| Crystal | Case | Functional | Remark | K_VRH [GPa] | Shear modulus G (VRH) [GPa] |
|---|---|---|---|---|---|
| tetragonal P42/nmc Hf0.5Zr0.5O2 with C occupying 3.12% of anion sites and compensating V_O on 3.12% of O sites | stress-free, one quasi-random Hf16Zr16C2O60 cell | r2SCAN+rVV10 | not checked against measurements | 192 | 68 |
| Pca2₁ ZrO2 with 6.25% Al on cation sites and 3.12% Cl on anion sites | stress-free, one quasi-random Zr30Al2O62Cl2 cell | r²SCAN | not checked against measurements; uncertain, as one strain is very soft | 166 | 85 |